[r2SCAN+rVV10] single Pt adatom on clean NiSi(010) (Pnma setting with b as the shortest axis) (remark: this method missed its lab check on barriers; probably depends on the cell's size; the thin slab distorts; the surface is metastable, as it has a lower form): minimum activation energy for surface diffusion by hopping = 0.784 eV, Ea for hopping along the second-fastest diffusion direction = 2.439 eV
[transition-state theory on rev-vdW-DF2//r2SCAN+rVV10] amorphous SiO2 with 4.1 OH/nm², reaction O-[C4H12NSi]* + MoF6 → O-MoF5* + [C4H12NSi]F at a full inhibitor layer of bis(dimethylamino)dimethylsilane (bound by SiMe2(NMe2)2 + H* → SiC4H12N* + C2H7N; 2.1 per nm²), 1.45 nm² supercell, gas pressure 10 Pa (remark: not checked against measurements; one patch of a glass that a learned potential made; the slab has a lower form; with estimated vibrations): log k (base 10, k in s⁻¹) for the surface reaction from the adsorbed state at 400 °C = -5.0
[r2SCAN] substitutional N at the O site in low-density amorphous InGaZnO4 (ρ = 5.24 g/cm³), charge +1, as N bonded to an O, with O bonded to Zn at 1.94 Å, In at 2.15 Å, and N bonded to Zn at 2.04 Å, In at 2.22 Å, In at 2.27 Å (remark: a learned potential made the glass): O–N bond length = 1.509 Å, highest harmonic frequency from a partial Hessian of the defect atoms only = 772 cm^-1, net Bader charge of that oxygen atom = -0.88 e, net Bader charge of that nitrogen atom = -0.83 e
[LC-ωPBE-D3(BJ)/SMD//B3LYP-D4 with no outer waters] aqueous conversion of [Fe(C3H4N2)(H2O)5]²⁺ (octahedral, quintet, ligand bound by 1 ring N, protonated at ring N) to [Fe(C3H4N2)(H2O)4]²⁺ (trigonal bipyramidal, quintet, ligand bound by 1 ring N, protonated at ring N), balanced by liquid water; ligand, in any protonation state: imidazole (remark: not checked against measurements): standard Gibbs free energy change at 25 °C = 5.0 kJ mol⁻¹
[DD-PBE0 on HSE06 geometries] 4H-silicon carbide, N_C-H_i, 4H polytype, charge +1, spin 1/2, on the quasi-cubic site of C, about Cs symmetry, nucleus: N with 4 Si at 1.89 to 1.92 Å, part of the defect, 2.3 Å from the atom with the most spin (remark: this charge is never the stable one): isotropic part of the nitrogen-14 hyperfine tensor = 7.54 MHz, axial part b of the ¹⁴N hyperfine interaction (A∥ = a_iso + 2b) = 1.19 MHz, ¹⁴N nuclear quadrupole coupling constant = -0.12 MHz, Voronoi spin population of the atom = 0.021 electrons
[LC-ωPBE-D3(BJ)/SMD//B3LYP-D4] reaction HF + Si(OH)2(CH2Cl)(OSiH3) → SiH3(OH) + SiF(OH)2(CH2Cl) in aqueous solution, undissociated solutes at 1 mol L⁻¹ in pure water, no explicit solvent molecules (remark: checked against only a few measurements; the continuum hydrates HF too weakly): G(products) − G(reactants) at 25 °C = -24.0 kJ mol⁻¹
[harmonic transition-state theory on optB88-vdW//rev-vdW-DF2] the reaction Si2H6* → SiH3SiH2* + H* on Mo(110) precovered with 7.1 F per nm², 1.12 nm² cell (remark: the same calculation in rev-vdW-DF2 missed its lab check on clean surfaces' barriers; the layer rearranges into a higher form than its reference, and a lower one may exist; an adsorbate has partly split; the barrier may be far too high, as the path may not begin at the reactant's lowest pose): log10 of the reverse rate constant in s⁻¹ at 300 °C, per site at unit coverages = 1.6
[B2GP-PLYP-D3(BJ)//ωB97X-D3(BJ)] dissociation of BHI into BI and H in the gas phase (remark: not checked against measurements): bond dissociation energy (BDE) at 0 K = 2.98 eV